{"compound": "Cd3Hg2Zn2S7", "space_group": "R3m", "method": "DFT (PBEsol)", "cell volume per atom [Å^3/atom]": 23.3}
{"compound": "Sr4P2ClBr", "space_group": "P2/m", "method": "DFT (PBEsol)", "minimum optical phonon frequency ω_min at the Γ point (imaginary modes negative) [cm^-1]": 63.75, "mean high-frequency relative permittivity": 5.618, "n∞ (orientational average)": 2.370}
{"compound": "MnGaGe", "space_group": "P4/nmm", "system": "+2.25% shear strain between [110] and [001]", "method": "DFT (PBEsol)", "minimum optical phonon frequency ω_min at the Γ point (imaginary modes negative) [cm^-1]": 100.1}
{"compound": "GaAlBP3", "space_group": "Imm2", "method": "DFT (r2SCAN)", "remark": "without LO-TO splitting", "highest optical phonon frequency at Γ [cm^-1]": 652}